Calculated properties

Crystal; Symmetry; Case; Method; E_surf [J m-2]
Mn4Sc3Ge4; Immm; (011) slab; DFT (r2SCAN); 1.30
murdochite-type MnMg6O8; -; (211) slab; r²SCAN+U; 2.31